Simulation summary

compound; space group; system; method; remark; result
Hf2S3Se; P3m1; -; mBJ; -; hole conductivity effective mass (directional harmonic mean) 0.406 m₀
ordered Ba0.5Sr0.5HfO3; #225; -; rSCAN; doubtful; hole conductivity effective mass (directional harmonic mean) 1.221 m₀
Al2YLaSe6; #155; -; vdW-DF-cx; -; hole conductivity effective mass (directional harmonic mean) 0.298 m₀
lead titanate; #221; lattice parameters set to PbHfO3 values; PBEsol; doubtful; hole conductivity effective mass (directional harmonic mean) 1.715 m₀
NaH; Fm-3m; +1.2% uniaxial strain along [001]; TPSS; doubtful; hole conductivity effective mass (directional harmonic mean) 1.521 m₀
ordered Ba0.5Ca0.5TiO3; #123; +0.75% isotropic strain within the (001) plane; PBE; doubtful; hole conductivity effective mass (directional harmonic mean) 1.166 m₀
paraelectric lithium niobate; -; under 4.5 GPa pressure; LDA; doubtful; hole conductivity effective mass (directional harmonic mean) 1.671 m₀
AgLuS2; #141; +1.6% isotropic strain within the (100) plane; r2SCAN; -; "hole conductivity effective mass (directional harmonic mean) 0.571 m₀; strain energy E_s 3.077 meV/atom; average in-plane stress (σ_xx + σ_yy)/2 (tensile > 0) 1.533 GPa"
SnGe2O6; C2; +1.2% biaxial strain in the (001) plane; PBE; doubtful; hole conductivity effective mass (directional harmonic mean) 4.617 m₀
ordered Sc0.25In0.75N; #8; +0.8% isotropic strain within the (001) plane; PBEsol; doubtful; hole conductivity effective mass (directional harmonic mean) 0.352 m₀
fluorite-type strontium chloride; -; -1% isotropic strain within the (001) plane; PBEsol; -; "hole conductivity effective mass (directional harmonic mean) 0.982 m₀; strain energy E_s 1.465 meV/atom; average in-plane stress (σ_xx + σ_yy)/2 (tensile > 0) -0.845 GPa"
aluminum niobate; #115; -; WC; doubtful; hole conductivity effective mass (directional harmonic mean) 1.020 m₀
Sb2Se3; Pnma; +1.5% uniaxial strain along [010]; GLLB-SC; -; hole conductivity effective mass (directional harmonic mean) 0.471 m₀
ordered Mg0.25Zn0.75O; #9; -3% equibiaxial strain in (001), other strain components zero; GLLB-SC; -; hole conductivity effective mass (directional harmonic mean) 1.099 m₀
SbFeO3; R3m; +1.5% uniaxial strain along [0001]; PBE; -; "hole conductivity effective mass (directional harmonic mean) 1.590 m₀; maximum local spin moment 3.745 Bohr magnetons; strain energy E_s 0.746 meV/atom; uniaxial tensile stress (negative in compression) 1.441 GPa"
SrSc2TiO6; R32; -; PBEsol; doubtful; hole conductivity effective mass (directional harmonic mean) 1.565 m₀